Simulation summary

Q: What does DD-r2SCAN give for a vacancy–Zr defect pair (V_{O}–Zr_{Hf}) in monoclinic HfO2 (P21/c, #14) (on the O site with 4 Hf neighbours at a mean 2.20 Å, net spin 0 μB at charge 0 and 1 μB at charge -1) (remark: from an extrapolated curve; such barriers missed their lab check, and real ones can be far lower)?
A: The classical electron capture barrier at charge 0 from the configuration coordinate diagram is 0.01 eV.